First-principles data

gaseous MoSF3⁺, singlet, cation of: trifluorosulfidomolybdenum by ωB97X-D3(BJ) -> Mo-S internuclear distance 2.017 Å, r(Mo-F) (center to ligand) 1.780 Å, θ(F–Mo–F) 113 °, ∠F–Mo–S 106 °